{"compound": "LaRuGe3", "space_group": "I4mm", "method": "BLYP", "average DOS within approximately ±0.2 eV of the Fermi level [states/eV per atom]": 0.409}
{"compound": "ZrNiGa", "space_group": "P-62m", "system": "(10-10) surface, 5.9 Å film", "method": "r2SCAN", "computed E_gap [eV]": 0.0}
{"compound": "Pt2SSe2Te", "space_group": "Pm", "system": "P substituting for Te (site 2 of 2), 1 in 4", "method": "r2SCAN+D3(BJ)", "average DOS within approximately ±0.4 eV of the Fermi level [states/eV per atom]": 0.199}
{"compound": "Pd20Te7", "space_group": "R-3", "system": "point defect Sn_{Pd} (site 1 of 4), 1 of 20 replaced", "method": "PBEsol", "average DOS within approximately ±0.4 eV of the Fermi level [states/eV per atom]": 0.475}
{"compound": "Ti2WRu", "space_group": "P4/mmm", "method": "r2SCAN+SOC", "enthalpy of formation [eV/atom]": -0.4}
{"compound": "Co2AlSi2", "space_group": "P-3m1", "system": "point defect Ni_{Co}, 1 of 18 replaced", "method": "r2SCAN", "substitution energy [eV]": -0.3}
{"compound": "Hf3Zr2S8Te2", "space_group": "Cm", "system": "sheet, 2 layers", "method": "HSE06+D3", "computed minimum direct band gap [eV]": 0.756}
{"compound": "Na3SmBr6", "space_group": "R-3", "system": "I substituting for Br, 16.7% I", "method": "PBEsol", "lattice parameter a [Å]": 7.431, "cell length c [Å]": 20.49, "⟨d⟩ from the doped site to its 4 NNs [Å]": 3.181, "relative change in mean atomic volume [%]": 3.470}